Simulation summary

monoclinic ZrPtS2Se2 [Pm, #6] was studied in rVV10 (remark: doubtful: the cell and its end members may not have kept one structure), where its enthalpy of mixing ΔH_mix from the P3m1 end members PtSSe and ZrSSe equals 66.07 meV per atom.
Within r²SCAN, Fr3Cs3H2Cl4 [C2/m] is found to have an average electron effective mass of 0.48 mₑ.